Computed values

Sn3HfS6Te2 in #156 by rVV10 -> elastic stiffness coefficient c33 36.42 GPa, elastic stiffness coefficient c44 9.11 GPa, Voigt-Reuss-Hill Poisson ratio ν_VRH 0.295